First-principles data

ordinary near-interface O atom in the a-SiO2/β-Ga2O3(-201) system, 5.7 Å into the amorphous SiO2 from interface 1, total charge +1, reaction: O-H → H on another O, sought towards the channel's middle | HISS + transition-state theory with a kT/h prefactor (remark: one path at one site in one model; not checked against measurements) | log10 kf (kf in s⁻¹, ZPE-corrected) at 125 °C: -1.8 | log10 kf (kf in s⁻¹, ZPE-corrected) at 400 °C: 4.4 | decadic logarithm of the ZPVE-corrected rate constant of the reverse reaction in s⁻¹ at 125 °C: 0.6 | decadic logarithm of the ZPVE-corrected rate constant of the reverse reaction in s⁻¹ at 400 °C: 5.8
hydroxylated monoclinic ZrO2(001) (bridging OH density 7.5 nm⁻²), band of the O-H stretch of hydrogen-bonded OH bonded to two Zr (the higher in wavenumber of 2 such; 2 modes per cell) at the reacting site after the step O-H* + SiMe3(NMe2) → O-SiMe3* + HNMe2, 1.1 nm² surface cell | rev-vdW-DF2 (remark: not checked against measurements; the product may have lower forms) | surface-normal component of the infrared intensity per cell: 1.4 km/mol
amorphous ZrF4, reaction Zr* + F* + SiI4(g) → ZrI* + SiFI3(g) at a top Zr atom (originally bonded to 6 F), 1.39 nm² supercell | rev-vdW-DF2//r²SCAN+rVV10 (remark: not checked against measurements; one site of one small amorphous model) | reaction energy of ligand uptake: -0.09 eV
zinc-blende GaP in F-43m, O on P's site next to Zn on Ga's site, charge 0, atom: Zn with 3 P at 2.29 Å, part of the defect | r²SCAN ΔSCF (remark: such values missed their lab check, which had only other elements; one k-point can split like atoms by about 0.3 eV) | Zn 2p binding energy minus that of zinc substituting for gallium in charge state -1: 0.92 eV | initial-state component of the Zn 2p XPS chemical shift, referenced to zinc substituting for gallium in the -1 charge state: 0.71 eV | final-state contribution to the Zn 2p core-level shift relative to Zn on the Ga site in charge state -1: 0.21 eV
perovskite BaTiO3 with 2 Na for Ba and 1 O vacancy in 8 formula units, lowest arrangement found, stress-free, space group Pm, pseudocubic axes a ≤ b ≤ c, single domain at 0 K and fixed strain | GGA-PBEsol (remark: the same calculation in r2SCAN+rVV10 missed its lab check; the cell is polar, so this may be a frozen ferroelectric's response) | effective k value along a over ±1 MV/cm: 159 | P_ind along a at 1 MV/cm: 13.99 μC/cm2 | energy storage density at 1 MV/cm along the a axis: 5.09 J/cm³
amorphous Ga-Zn oxide (Ga:Zn = 2:1), Ga atom (bonded to 4 O; 3.29 Å from the defect) at an O vacancy (charge 0; the missing O was bonded to 2 Ga and 1 Zn; nearest metals Ga at 1.5 Å, Ga at 1.5 Å, Zn at 2.3 Å, Ga at 2.9 Å and Ga at 3.3 Å) | r²SCAN (remark: not checked against measurements; a learned potential made the glass; with the core hole its sign may differ) | initial-state gallium 1s core-electron binding energy minus its mean value in the film without defects: -0.09 eV | initial-state Ga 1s core-level binding energy shift relative to the same atom in the defect-free structure: 0.08 eV
cubic Y2O3 in Ia-3, N on O's site, net spin 1 μB at charge +2 and 0 μB at charge +1 | HISS (remark: one charge is never the lowest (negative U); the spin is unsure; the host also self-traps holes; such values missed their lab check) | spectral width of the emission at T = 0 K (h⁺ capture, initial q = +1): 0.61 eV
In-Ga-Zn oxide (amorphous, 2:1:1 metal atomic ratio), O atom (bonded to 1 In, 1 Ga and 2 Zn; 3.04 Å from the defect) at an O vacancy holding one H (charge -1; as H on metal; the missing O was bonded to 3 In and 1 Zn; nearest metals In at 1.8 Å, In at 2.1 Å, Zn at 2.2 Å, In at 2.3 Å and Ga at 3.2 Å) | HSE06 on r²SCAN geometries (remark: such values missed their lab check; a learned potential made the glass; it may ionize in a larger cell; metals trap two of the electrons, and in HSE06 such forms are almost never as stable as charge +1) | ¹⁷O quadrupole coupling C_Q (eQV_zz/h): 4.03 MHz